## a-SiO2 slab carrying 1.4 free OH per nm² of surface, etch step (*O)2SiF2 + HF(g) → (*O)SiF3 + *OH (HF breaking the Si-O back bond; once the site has reacted with 1 HF), Si site with initial bond lengths Si-F 1.58, 1.58 Å and Si-O 1.59, 1.61 Å, breaking the 1.59 Å bond, 1.45 nm² cell
HSE06-D3(BJ)//r2SCAN+rVV10 results
remark: r2SCAN+rVV10 missed its lab check on barriers; one patch of a glass that a learned potential made; one site of one small amorphous model; the surface is metastable, as it has a lower form
energy barrier from the adsorbed reactants to the transition state: 1.05 eV
E(TS) − E(separated reactants): 0.61 eV
overall energy barrier (largest rise from any state to a later one): 1.05 eV

## MgZnO2, Pmc2₁ phase, with 6.25% of Mg replaced by Nb (1.3 × 10^21 cm^-3), long-range-ordered alloy, regularly spaced neutral dopants, constrained to the pristine r2SCAN cell, no SO coupling
HSE06 on r2SCAN geometries results
remark: not checked against measurements; unreliable, as the coarse k-mesh may polarize the carriers falsely
total magnetization per dopant atom: 2.08 μ_B
magnetisation projected onto the Nb atom: 1.51 μ_B
spin magnetic moment on the atoms coordinating Nb: 0.09 μ_B

## reaction Zr(CH3)* → Zr* + CH3* on Al-terminated D023-ZrAl3(110)
optB88-vdW//rev-vdW-DF2 results
remark: this method puts whole depositions too far uphill
reaction energy relative to isolated adsorbed species, without coadsorbate interactions: 0.35 eV

## zincblende boron nitride, Be_{B}-Mg_{B} complex, lowest formation energy configuration for each q
DD-r2SCAN results
remark: not checked against measurements
acceptor ionization energy (0/−): 0.85 eV
∂(ε(0/-1) − E_VBM)/∂P: 1 meV/GPa
rate of change with pressure of E_C − E_T for the (0/-1) level: 2 meV/GPa

## amorphous Ga-Zn-O with Ga:Zn = 1:5, O atom (neighbours Ga at 1.81 Å (which has 4 O), Zn at 1.93 Å (3 O), Zn at 1.96 Å (4 O); 2.93 Å from the defect) at an O vacancy (charge +1; the missing O was bonded to 1 Ga and 3 Zn; nearest metals Ga at 1.7 Å, Zn at 2.0 Å, Zn at 2.6 Å, Zn at 2.8 Å and Ga at 3.2 Å)
r2SCAN meta-GGA results
remark: not checked against measurements; a learned potential made the glass; this form is never the stable one in HSE06
isotropic ¹⁷O hyperfine constant a_iso: -22.2 MHz
¹⁷O hyperfine coupling A_xx (smallest-magnitude principal value): -14.1 MHz
¹⁷O hyperfine tensor eigenvalue of second-largest magnitude: -14.1 MHz
largest-magnitude principal value of the ¹⁷O hyperfine tensor: -38.3 MHz

## pentatitanium trisilicide (space group No. 193), interstitial He diffusion, along the [001] axis of maximum diffusivity
r2SCAN+rVV10 + harmonic transition-state theory on rescaled r2SCAN geometries and vibrations results
remark: not checked against measurements
log10 of the diffusion coefficient in m²/s at 100 °C: -9.8
log10 of the diffusion coefficient in m²/s at 400 °C: -7.5
log10 of the diffusion coefficient in m²/s at 800 °C: -6.4
activation energy for diffusion from the Arrhenius slope at 400 °C: 0.39 eV
log₁₀[D₀/(m² s⁻¹)] at 400 °C: -4.6

## a-InGaZnO4 (low density, 4.75 g/cc), O atom (bonded to 1 In, 1 Ga and 1 Zn; to 2 In, 1 Ga and 1 Zn without the defect; 3.94 Å from the defect) at an O vacancy (charge +2; the missing O was bonded to 3 In and 1 Ga; nearest metals In at 2.0 Å, In at 2.2 Å, Ga at 2.4 Å, In at 2.8 Å and Zn at 3.6 Å)
r2SCAN meta-GGA results
remark: such values missed their lab check; a learned potential made the glass; includes a lasting rearrangement of the glass
¹⁷O C_Q: 4.37 MHz
η_Q: 0.34

## orthorhombic (Pca2_1) HfO2(001) ferroelectric capacitor with Mo(110) electrodes at zero bias, single-domain ferroelectric 10 cation planes thick, misfit taken up by straining bcc Mo, abrupt interfaces, taking P = 0 for cubic fluorite
r2SCAN+rVV10 results
remark: not checked against measurements
film-center-to-bulk ratio of out-of-plane polarization: 104 %

## CoYSi2 (space group No. 63), (011) surface orientation, [100] transport direction, no grain boundaries, purely diffuse surface scattering
r2SCAN + a Boltzmann size-effect model results
remark: not checked against measurements; its bulk resistivity comes from a calculation that missed its lab check
electrical resistivity at T = 295 K for a square cross-section interconnect line with 5 nm width: 40.6 micro-ohm cm
electrical resistivity at T = 295 K for a square cross-section interconnect line with 10 nm width: 30.0 micro-ohm cm
electrical resistivity at T = 295 K for a square cross-section interconnect line with 20 nm width: 24.7 micro-ohm cm

## amorphous Ga-Zn oxide (Ga:Zn = 5:1), Zn atom (bonded to 5 O; 2.37 Å from the defect) at interstitial H (charge +1; as a hydroxyl; nearest metals Ga at 2.3 Å, Zn at 2.4 Å, Zn at 2.8 Å, Ga at 3.0 Å and Ga at 3.3 Å)
r2SCAN meta-GGA results
remark: such values missed their lab check; a learned potential made the glass
QCC C_Q for Zn-67: -6.7 MHz
η_Q: 0.47

## WH3F3···AlH2F product complex formed by gas-phase ligand exchange between WH2F4 and AlH3, spin singlet
PW6B95-D3(BJ)//ωB97X-D3(BJ) results
remark: not checked against measurements
enthalpy at 298 K with respect to the infinitely separated reactants: -265.1 kJ mol⁻¹

## cubic boron arsenide (space group No. 216), Cr_{B} center, M_tot = 2 μ_B at q = +1, M_tot = 3 μ_B at q = 0
HISS results
remark: may be a broken-symmetry spin state; this method missed its lab check
donor level (+/0) above E_v: 0.31 eV
donor ionization energy (+/0): 1.84 eV

## Ni in place of Ru at the metastable CSL interface of RuAl (110) and O-terminated α-quartz-structured SiO2 (0001), Γ = 1/1.26 atoms/nm², 10:6 interface supercell, twisted by 0°, SiO2 lattice strained 1.1% and -1%
DFT (PBEsol) results
remark: not checked against measurements; an idealized interface, with no sites tried inside the SiO2; the partner has distorted; the clean interface may be only metastable; the interface was relaxed in a higher electronic state; the solute relaxes over 1 Å off that site
lowest segregation energy, referenced to a substitutional site in bulk RuAl (negative values favour segregation): -0.38 eV

## silicon carbide (space group No. 216), O_i at the C-terminated core of the Lomer dislocation, Burgers vector 1/2⟨110⟩, line along ⟨110⟩, glide plane (001), core structure: 5/7 ring, one defect per 12.3 Å of line
r2SCAN meta-GGA results
remark: this method missed its lab check in Si; the crystal between the cell's cores is strongly sheared
defect–dislocation interaction energy at defect charge q = 0, with attraction counted as positive: 4.26 eV

## β-Si3N4(10-10) functionalized with NH2 at 4.5/nm² and NH at 4.5/nm², band of the Si-N stretch of NH2 bonded to Si (mixed with the motion of the slab's own bonds; one mode per cell) at the reacting site after the step N-H* + SiMe3(NMe2) → N-SiMe3* + HNMe2, simulation cell of 1.3 nm²
r2SCAN+rVV10 results
remark: such values missed their lab check in r2SCAN+rVV10; the product may have lower forms
harmonic frequency: 834 cm-1

## gas-phase abstraction channel Ni(tmeda)Cl2 + Cl → Ni(CH3N(CH2)CH2CH2N(CH3)CH3)Cl2 + HCl, tmeda: tetramethylethylenediamine
r2SCAN-D4//ωB97X-D3(BJ) results
remark: the same calculation in ωB97M-V missed its lab check on transition metals' reaction enthalpies; spin-contaminated
reaction enthalpy ΔH_r (298 K): -120.4 kJ mol⁻¹

## (110) surface of silicon with every outermost atom terminated by a single hydrogen atom, etch step (*Si)(*SiH)Si(OH)2 + H2O(g) → (*SiH)Si(OH)3 + *SiH (H2O breaking the Si-Si back bond; once the site has reacted with 1 H2O), in-plane cell area of 1.25 nm²
RPBE//r2SCAN+rVV10 results
remark: not checked against measurements
binding energy of the reactant to the surface (negative if bound): -0.20 eV
product energy relative to the separated reactants: -1.45 eV

## Pt(CH2CHCH2)(CH2CHCH)(ads) on Pt(111)
r2SCAN+rVV10//rev-vdW-DF2 results
remark: the same calculation in rev-vdW-DF2 missed its lab check
E_form (ref. Pt(s), CH4(g), H2(g)): 4.97 eV

## AlCl3 adsorbed on Al/Sc-terminated Al3Sc(111) precovered with 2.5 (MeCp) per nm², A = 2.03 nm²
rev-vdW-DF2 results
remark: the surface itself rearranges; the layer rearranges into a higher form than its reference, and a lower one may exist; an adsorbed state may be short-lived; it may split as it lands; may include a further rebuilding of the surface
shortest Al-Al bond length at the adsorbate/surface interface: 2.77 Å
d(Al_ads–Sc_surf), shortest: 3.03 Å
d(Cl_ads–Sc_surf), shortest: 2.64 Å
max. Al-Cl bond length (adsorbate): 2.27 Å

## extra oxygen atom in an interstitial position near the (001) Si/SiO2 boundary (atomistic model 2), 1.5 Å into the Si from interface 1, bonded to 2 Si at charge 0
HISS results
remark: one site in one model; shallow levels aren't counted
Fermi-level-independent charge state within the band gap of Si: 0.00 e

## Zr–O bond cleavage in ZrF3-OZr(OH)3 (a cluster model of ZrO2) by HF together with H3O⁺ in aqueous solution, via initial addition of the incoming ligand to the metal, 1 M etchant as a preformed complex, 3 added explicit waters
PBE0-D3(BJ)/SMD//B3LYP-D4 results
remark: this method missed its lab check; includes the metal's uptake of water; the metal may hold too few waters; forms with a further bridge, which can be much lower, were left out
Gibbs free energy difference ΔG at 25 °C of transition state 1 (Zr-F formation accompanied by H transfer) with respect to the sum of the isolated reactants: -72.9 kJ mol⁻¹
Gibbs free energy of the intermediate (bond intact, new non-water ligand on the metal) relative to the separated reactants at 25 °C: -140.4 kJ mol⁻¹
Gibbs energy at 25 °C of the second transition state, where the zirconium–oxygen bond breaks, referenced to infinitely separated reactants: -96.9 kJ mol⁻¹

## 3C-SiC (F-43m) with Mn on 3.12% of the C sites (1.5×10²¹ cm⁻³), periodic array of neutral dopants, at the undoped r2SCAN lattice, site symmetry m, no spin-orbit coupling
HSE06 on r2SCAN geometries results
remark: not checked against measurements; another form is close in energy, and other methods may prefer it
mean energy of the second-lowest minority-spin Mn d level in the conduction band above the valence band edge: 5.00 eV
band bottom of the second-lowest minority spin Mn d resonance in the conduction band relative to E_V: 4.60 eV
second-lowest minority-spin Mn-d level in the conduction band, top edge vs. VBM: 5.20 eV
occupation of the second-lowest resonant Mn d level in the conduction band, spin-minority channel: 0.0 %
Mn weight of the second-lowest minority-spin Mn d state in the conduction band: 34 %

## alpha-Al2O3 (space group R-3c), C on O's site next to Cl on O's site, in its lowest form at each charge
HSE06 hybrid DFT results
remark: the supercell may bias an open shell's anisotropy; not checked against measurements
ε(+1/0) − E_VBM at ΔV/V = -1.5% (hydrostatic): 3.589 eV
ε(+1/0) − E_VBM at ΔV/V = +1.5% (hydrostatic): 3.522 eV
defect level E(+1/0) − E_v, (001) biaxial strain of -2%: 3.477 eV
defect level E(+1/0) − E_v, (001) biaxial strain of +2%: 3.412 eV
ε(+1/0) − E_VBM for the lowest-energy orientation under [100] uniaxial stress at -1% strain: 3.553 eV
ε(+1/0) − E_VBM for the lowest-energy orientation under [100] uniaxial stress at +1% strain: 3.535 eV

## tantalum arsenide (space group No. 109), self-supporting film (orientation (001), thickness 0.59 nm), asymmetric slab of 4 atomic layers, ordered H adlayer (8.4 atoms/nm²) on the Ta-terminated top surface, 300 K, transport along the higher-conductivity in-plane <100> direction
PBEsol on rescaled r2SCAN geometries results
remark: not checked against measurements; functionals differ widely on its moments
ballistic Landauer conductance per width: 4.76 G₀/nm
Sharvin conductance per unit cross section G_Sh/A: 0.633 ×10¹⁵ S/m²
specific ballistic conductance (G/A) divided by its bulk value: 15.6
conductivity relative to bulk at the same constant relaxation time: 9.74
percentage of ballistic conductance from the spin channel that dominates transport: 52 %
ballistic conductance normalized to the clean-film value in the same crystallographic direction: 0.990

## clean (0001) surface of ruthenium, N atom (bonded to H, C and Si; one of 2 alike) of intact adsorbed SiH2(NHtBu)2, θ = 0.63 nm⁻²
RPBE ΔSCF on r2SCAN+rVV10 geometries results
remark: not checked against measurements; at best metastable, as a reacted form is lower
core-level N 1s binding-energy shift (relative to N bonded to H, C and Si in gaseous SiH2(NHtBu)2, after adding the adsorbate-free surface's work function): -0.74 eV

## transition state of the gas-phase ligand exchange RhCl3 + Si(CH3)3(N(CH3)2) → Rh(N(CH3)2)Cl2 + SiCl(CH3)3, on the triplet potential energy surface
ωB97X-D3(BJ) results
magnitude of the imaginary vibrational frequency: 134 cm-1
sum of Hirshfeld charges on the atoms of the first reactant: -0.12 e
total spin population on the atoms of the first reactant: 1.93

## clean GaN(10-10) surface, ordered monolayer of the phosphonic acid C7H9O3P (R-PO(OH)2 → RPO3H* + H*, R = benzyl, H* on a surface anion), molecules packed at 2.43 per nm², 2 to a cell
rev-vdW-DF2 results
remark: this kind of calculation missed its lab check; protons moved, so the layer isn't quite the equation's product
d_SAM (top uncoated-surface atom to top adsorbate atom, excl. H): 4.9 Å

## gas-phase ion-pair formation e⁻ + InCl2(iPr-amd) → InCl(iPr-amd)⁺ + Cl⁻ + e⁻, iPr-amd: N,N'-diisopropylacetamidinato
PBE0-D3(BJ)//ωB97X-D3(BJ) results
remark: not checked against measurements
thermochemical threshold at 0 K: 6.70 eV

## rutile TiO2 (space group P42/mnm), Al on Ti's site next to interstitial H, charge 0, C1 symmetry, local vibrational mode: the highest of 2, mainly a stretch of O-H
r2SCAN meta-GGA results
remark: the perfect host has unstable modes in r2SCAN
harmonic frequency shift on replacing the defect's hydrogen with deuterium: -968.4 cm-1
harmonic H/D frequency ratio with the defect's H replaced by D: 1.375
change in harmonic vibrational frequency on ¹⁸O labelling of one ¹⁶O lying 0.98 Å from the H of the defect: -11.2 cm-1

## gallium phosphide, C_{i} center, q = +1, S = 1/2, n_def = 1 × 10²⁰ cm⁻³, no scattering by free electrons or holes
r2SCAN + T-matrix and Boltzmann transport results
remark: this method missed its lab check on dopants that give free carriers; the defect's scattering is probably a little low; leaves out scattering by the defect's spin or reorientation
lattice thermal conductivity κ_L at 200 K: 51.5 W/m·K
lattice thermal conductivity κ_L at 400 K: 28.6 W/m·K
lattice thermal conductivity κ_L at 600 K: 20.6 W/m·K

## amorphous oxide with a metal composition of In:Ga:Zn = 1:3:2, O atom (neighbours Ga at 1.87 Å (which has 4 O), Zn at 1.88 Å (3 O), In at 2.07 Å (5 O); 3.83 Å from the defect) at an O vacancy (charge 0; the missing O was bonded to 2 In, 1 Ga and 1 Zn; nearest metals In at 1.8 Å, Zn at 1.9 Å, In at 2.3 Å, Zn at 3.2 Å and Ga at 3.2 Å)
LAK with a full core hole on r2SCAN geometries results
remark: such values missed their lab check; a learned potential made the glass; includes a lasting rearrangement of the glass
O K-edge XANES onset shift (same atom, with defect minus without): -0.45 eV
O K-edge XAS spectral centroid relative to that of the same atom in the absence of the defect: 0.35 eV

## O-deficient site (V_O) with 2 H added, close to the a-Al2O3/a-SiO2 interface, 5.2 angstroms inside the Al2O3 (amorphous) from interface 1
HSE06 hybrid DFT results
remark: one site in one model; a nearby site is lower; a lower state of another sort isn't counted; includes a wider rearrangement of the stack; a lower structure may be missing; not checked against measurements
reaction energy of passivation with H2 as the atomic reservoir, E_F at midgap of amorphous Al2O3 (negative if exothermic): -1.37 eV